First-principles data

Crystal  Space group  Method  Result
nickel aluminum silicide (NiAl2Si2)  No. 71  r2SCAN meta-GGA  Re ε_r at 633 nm wavelength 4.8; imaginary dielectric function ε_2(633 nm) 21
VTe4  P4/mcc  r2SCAN+rVV10  mean net atomic charge of V from Bader analysis 1.17 e; mean net atomic charge of Te from Bader analysis -0.29 e